At the PET-MAD-S 1.6 (machine-learned potential) level, ordered MgS₀.₇₅Te₀.₂₅ (space group #156) shows a stiffness matrix element C44 of 17.61 GPa, a VRH Poisson's ratio of 0.336, an aggregate compressional wave velocity VP of 5.326 km/s, a polycrystalline transverse sound velocity of 2.647 km/s and a ΘD (elastic) of 302.0 K.
At the GGA-PBE level, SnAl3 (space group Cmmm) shows a ΔEf of 0.17 eV per atom.
At the SCAN level, SrPb₃ (space group #221) (+3% biaxial strain in the (111) plane, other dimensions held) shows a density of states within about 0.2 eV of the Fermi energy of 0.361 states/eV per atom, an E_strained − E_unstrained of 15.24 meV per atom and a mean in-plane stress σ∥ (positive = tensile) of 2.424 GPa.
According to MACE-MPA-0 (machine-learned potential), ScBi2AlO6 (space group R3) (remark: doubtful: it relaxed to a cell whose proportions differ from the given one's by over 8%) has an arithmetic mean of the Voigt and Reuss shear moduli of 16.38 GPa, a Hill-averaged Young's modulus of 40.08 GPa, a stiffness matrix element C11 of 128.2 GPa, a stiffness matrix element C12 of 41.61 GPa, a stiffness matrix element C13 of 3.93 GPa and a stiffness matrix element C33 of 8.10 GPa.